Computed values

compound	symmetry	case	functional	result
Nb10SnPb	C2/m	-2.25% uniaxial strain along [100]	BEEF-vdW	average DOS within approximately ±0.4 eV of the Fermi level 0.877 states/eV per atom; elastic strain energy 4.155 meV/atom; uniaxial stress (tension positive) -2.968 GPa
cubic Nb1 O2	Pa3̄	-	OFR2	average DOS within approximately ±0.4 eV of the Fermi level 0.813 states/eV per atom